Task: estimate the HSE06 result for the (010) surface of Sr2Bi2O2Se3 (No. 12) (8.1 Å thick film).
Answer: ionization energy 4.91 eV

Q: What does SCAN+rVV10 give for a Ge atom occupying a Sb lattice site in InAlPSb (No. 26) (site fraction 1/8) (remark: doubtful: it includes the strain energy of another functional's geometry)?
A: The substitutional energy is 0.38 eV.